Formula; Space group; System; Method; Remark; Isotropic hyperfine coupling constant of ¹⁷⁷Hf [MHz]; ¹⁷⁷Hf anisotropic hyperfine parameter b (A∥ = a + 2b) [MHz]
HfO2; Pca21; N_O–N_O pair, charge -1, spin 1/2, on the O site with 3 Hf at a mean 2.10 Å and the O site with 4 Hf at a mean 2.18 Å, about C1 symmetry, nucleus: Hf with 6 O at 2.02 to 2.24 Å and 1 N at 2.17 Å, 2.17 Å from the atom with the most spin; hybrid DFT (HSE06); "this charge is never the stable one; the electron may be partly the host's own; the isotropic part lacks core polarization"; -18.9; -0.69
ordered Hf0.5Zr0.5O2; Pc; Ta_Hf–V_O pair, polar orthorhombic phase, Hf and Zr in alternate (001) planes, charge 0, spin 1/2, on the O site with 2 Hf and 2 Zr at a mean 2.19 Å, about C1 symmetry, nucleus: Hf with 6 O at 2.02 to 2.23 Å, 3.52 Å from the atom with the most spin; r2SCAN on HSE06 geometries; "hardly checked against measurements for such a metal; the isotropic part lacks core polarization"; -4.61; 0.62
alpha-quartz SiO2; P3221; Hf_Si–Hf_Si pair, charge +1, spin 1/2, about C1 symmetry, nucleus: Hf with 6 O at 1.90 to 2.84 Å, part of the defect, 2.14 Å from the atom with the most spin; PBEsol on HSE06 geometries; the isotropic part lacks core polarization; -29.5; -0.17
HfSiO4; I41/amd; B on Si's site next to N on O's site, charge +3, spin 1/2, about C1 symmetry, nucleus: Hf with 8 O at 2.06 to 2.59 Å, 3.37 Å from the atom with the most spin; hybrid DFT (HSE06); the isotropic part lacks core polarization; 11.8; 1.69
AlN; -; Hf_Al–V_Al pair, charge 0, spin 1, about Cs symmetry, nucleus: Hf with 5 N at 1.95 to 2.60 Å, part of the defect, 4.3 Å from the atom with the most spin; r2SCAN on HSE06 geometries; the isotropic part lacks core polarization; -1.23; 0.38